DFT results

Task: estimate the TM result for the (11-20) face of GaInTe (#156) (10.4-Å-thick slab).
Answer: electron work function 3.93 eV

Task: estimate the SOGGA result for a (110) slab of Mo2Ti (thickness of about 11 Å, with substitution of the outermost Ti by Nb).
Answer: electron work function 4.57 eV

Q: What does LDA give for the (100) face of Ag2BaGaGe (#129) (4.5-Å-thick slab)?
A: The electron work function is 2.95 eV.

Task: estimate the r2SCAN result for the (10-11) surface of V3Mn2Al2 (R-3m) (10.6 Å film) (remark: doubtful).
Answer: electron work function 4.48 eV